First-principles data

formula; case; functional; remark; result
perovskite-type LaAlO3; (001) film at +1% biaxial strain, space group Imma, pseudocubic axes a ≤ b, single domain at 0 K and fixed strain; r2SCAN+rVV10 with PBEsol's Born charges and ε∞; not checked against measurements; "permittivity between fields of ±1 MV/cm (normal to the film) 24.9; polarization induced by 1 MV/cm (normal to the film) 2.11 μC/cm²; energy density stored at 1 MV/cm (normal to the film) 1.06 J/cm³"
coherent, periodic multilayer of rock-salt-type MgO and BeO with layers parallel to (111); 2 and 1 cation planes in turn, stress-free, space group Pc, pseudocubic axes a ≤ b ≤ c, single domain at 0 K and fixed strain; r2SCAN+rVV10 with PBEsol's Born charges and ε∞; "not checked against measurements; the rock-salt cell is probably only metastable; the rock-salt cell is far from its ideal form; functionals give different space groups; r2SCAN+rVV10 misses the rise in permittivity seen in real (Be,Mg)O films"; "permittivity between fields of ±1 MV/cm (normal to the layers) 9.35; polarization induced by 1 MV/cm (normal to the layers, in the stiffer sense) 0.74 μC/cm²; energy density stored at 1 MV/cm (normal to the layers, in the stiffer sense) 0.36 J/cm³; polarization induced by 1 MV/cm (normal to the layers, in the softer sense) 0.74 μC/cm²; energy density stored at 1 MV/cm (normal to the layers, in the softer sense) 0.38 J/cm³"
perovskite-type CaHfO3; epitaxial (110) film, in-plane biaxial strain of +2%, orthorhombic Pnma, pseudocubic a ≤ b, monodomain, 0 K, strain held fixed; DFT-PBEsol; not checked against measurements; "permittivity between fields of ±1 MV/cm (normal to the film) 26.5; polarization induced by 1 MV/cm (normal to the film) 2.26 μC/cm²; energy density stored at 1 MV/cm (normal to the film) 1.12 J/cm³"
rutile TiO2 with 1 Be for Ti and 2 F for O in 16 formula units; lowest arrangement found, stress-free, space group P1, the ideal rutile cell's axes a ≤ b, single domain at 0 K and fixed strain; DFT (LDA); "the same calculation in r2SCAN+rVV10 missed its lab check; the rutile cell is partly reconstructed; the rutile cell can't hold a distortion that may lower it; undoped rutile TiO2 comes out much too soft"; "permittivity between fields of ±1 MV/cm (along c) 131; polarization induced by 1 MV/cm (along c, in the stiffer sense) 11.48 μC/cm²; energy density stored at 1 MV/cm (along c, in the stiffer sense) 5.64 J/cm³; polarization induced by 1 MV/cm (along c, in the softer sense) 11.56 μC/cm²; energy density stored at 1 MV/cm (along c, in the softer sense) 5.72 J/cm³"
rutile TiO2 with 1 Ti replaced by B and 1 interstitial hydrogen in a supercell of 8 formula units; energetically most favorable arrangement found, no external stress, P1 space group, axes of the rutile parent cell with a ≤ b, single-domain fixed-cell response at 0 K; DFT-PBEsol; "the same calculation in r2SCAN+rVV10 missed its lab check; the cell is polar, so this may be a frozen ferroelectric's response; undoped rutile TiO2 comes out much too soft"; "permittivity between fields of ±1 MV/cm (along b) 95.3; polarization induced by 1 MV/cm (along b, in the stiffer sense) 8.34 μC/cm²; energy density stored at 1 MV/cm (along b, in the stiffer sense) 4.20 J/cm³; polarization induced by 1 MV/cm (along b, in the softer sense) 8.36 μC/cm²; energy density stored at 1 MV/cm (along b, in the softer sense) 4.22 J/cm³"
Al-doped rutile TiO2 with 2 Al replacing Ti and 1 O vacancy per 8 formula units; lowest arrangement found, (100) film at 0% biaxial strain, space group Cm, the ideal rutile cell's axes, single domain at 0 K and fixed strain; r2SCAN+rVV10 with PBEsol's Born charges and ε∞; "this method missed its lab check; undoped rutile TiO2 comes out much too soft"; "permittivity between fields of ±1 MV/cm (normal to the film) 29.5; polarization induced by 1 MV/cm (normal to the film, in the stiffer sense) 2.45 μC/cm²; energy density stored at 1 MV/cm (normal to the film, in the stiffer sense) 1.21 J/cm³"
(001)-oriented TiO2/SiO2 superlattice in the rutile structure; 5 then 1 cation planes per repeat, cell relaxed to zero stress and then held fixed, C2/m symmetry, axes referred to ideal rutile with a ≤ b, one domain, 0 K; DFT-PBEsol; "the same calculation in r2SCAN+rVV10 missed its lab check; undoped rutile TiO2 comes out much too soft"; "permittivity between fields of ±1 MV/cm (normal to the layers) 130; polarization induced by 1 MV/cm (normal to the layers) 11.41 μC/cm²; energy density stored at 1 MV/cm (normal to the layers) 5.41 J/cm³"
Hf-substituted rutile TiO2 (6 Hf_Ti per 8-f.u. cell); one special quasirandom structure, stress-free, Cm, axes referred to ideal rutile with a ≤ b, single-domain state at 0 K, strain held fixed; DFT (LDA); "the same calculation in r2SCAN+rVV10 missed its lab check; the cell is polar, so this may be a frozen ferroelectric's response; undoped rutile TiO2 comes out much too soft"; "permittivity between fields of ±1 MV/cm (along c) 37.5; polarization induced by 1 MV/cm (along c, in the stiffer sense) 3.23 μC/cm²; energy density stored at 1 MV/cm (along c, in the stiffer sense) 1.61 J/cm³; polarization induced by 1 MV/cm (along c, in the softer sense) 3.24 μC/cm²; energy density stored at 1 MV/cm (along c, in the softer sense) 1.62 J/cm³"
Zr-substituted rutile TiO2 (3 Zr_Ti per 8-f.u. cell); one special quasirandom structure, stress-free, Cm, axes referred to ideal rutile with a ≤ b, single-domain state at 0 K, strain held fixed; r2SCAN+rVV10 with PBEsol's Born charges and ε∞; "this method missed its lab check; the cell is polar, so this may be a frozen ferroelectric's response; undoped rutile TiO2 comes out much too soft"; "permittivity between fields of ±1 MV/cm (along c) 90.5; polarization induced by 1 MV/cm (along c) 7.92 μC/cm²; energy density stored at 1 MV/cm (along c) 3.94 J/cm³"
8-formula-unit BaTiO3 perovskite supercell with 6 Hf substituted for Ti; single quasirandom supercell, lattice fixed at its zero-stress parameters, P4mm phase, a ≤ b ≤ c in pseudocubic notation, single-domain state at 0 K; r2SCAN+rVV10 with PBEsol's Born charges and ε∞; "not checked against measurements; the cell is polar, so this may be a frozen ferroelectric's response"; "permittivity between fields of ±1 MV/cm (along b) 59.1; polarization induced by 1 MV/cm (along b) 5.15 μC/cm²; energy density stored at 1 MV/cm (along b) 2.48 J/cm³"
perovskite-type CaTiO3; epitaxial (001) film, in-plane biaxial strain of 0%, orthorhombic Pnma, pseudocubic a ≤ b, monodomain, 0 K, strain held fixed; DFT (LDA); "the same calculation in r2SCAN+rVV10 missed its lab check; r2SCAN+rVV10 overestimates undoped CaTiO3's permittivity"; "permittivity between fields of ±1 MV/cm (normal to the film) 145; polarization induced by 1 MV/cm (normal to the film) 12.73 μC/cm²; energy density stored at 1 MV/cm (normal to the film) 5.48 J/cm³"
perovskite-type CaZrO3; epitaxial (110) film, in-plane biaxial strain of -2%, orthorhombic Pnma, pseudocubic a ≤ b, monodomain, 0 K, strain held fixed; DFT (LDA); not checked against measurements; "permittivity between fields of ±1 MV/cm (normal to the film) 27.8; polarization induced by 1 MV/cm (normal to the film) 2.37 μC/cm²; energy density stored at 1 MV/cm (normal to the film) 1.18 J/cm³"
a (111) superlattice of perovskite SrTiO3 and SrHfO3; 1 and 1 cation planes in turn, stress-free, space group P21/c, pseudocubic axes a ≤ b ≤ c, single domain at 0 K and fixed strain; DFT (LDA); "the same calculation in r2SCAN+rVV10 missed its lab check; omits the quantum motion that keeps real SrTiO3 non-polar"; "permittivity between fields of ±1 MV/cm (normal to the layers) 47.6; polarization induced by 1 MV/cm (normal to the layers) 4.13 μC/cm²; energy density stored at 1 MV/cm (normal to the layers) 2.06 J/cm³"
anatase polymorph of TiO2; monodomain I41/amd phase under +2% (001) epitaxial strain, ideal anatase axes chosen so that a ≤ b, 0 K, lattice vectors fixed; DFT (LDA); the same calculation in r2SCAN+rVV10 missed its lab check; "permittivity between fields of ±1 MV/cm (normal to the film) 26.4; polarization induced by 1 MV/cm (normal to the film) 2.25 μC/cm²; energy density stored at 1 MV/cm (normal to the film) 1.13 J/cm³"
rutile TiO2 with 1 Ti replaced by Ba and 2 interstitial hydrogen in a supercell of 8 formula units; lowest-energy ordering found, stress-free Cm structure, ideal rutile setting with a ≤ b, clamped single-domain response at 0 K; DFT-PBEsol; "the same calculation in r2SCAN+rVV10 missed its lab check; the rutile cell is partly reconstructed; undoped rutile TiO2 comes out much too soft"; "permittivity between fields of ±1 MV/cm (along b) 38.5; polarization induced by 1 MV/cm (along b, in the stiffer sense) 3.27 μC/cm²; energy density stored at 1 MV/cm (along b, in the stiffer sense) 1.62 J/cm³; polarization induced by 1 MV/cm (along b, in the softer sense) 3.38 μC/cm²; energy density stored at 1 MV/cm (along b, in the softer sense) 1.69 J/cm³"
perovskite SrTiO3 with 2 Na for Sr and 1 O vacancy in 4 formula units; lowest arrangement found, stress-free, space group Cm, pseudocubic axes a ≤ b ≤ c, single domain at 0 K and fixed strain; r2SCAN+rVV10 with PBEsol's Born charges and ε∞; "this method missed its lab check; omits the quantum motion that keeps real SrTiO3 non-polar"; "permittivity between fields of ±1 MV/cm (along a) 43.0; polarization induced by 1 MV/cm (along a) 3.72 μC/cm²; energy density stored at 1 MV/cm (along a) 1.82 J/cm³"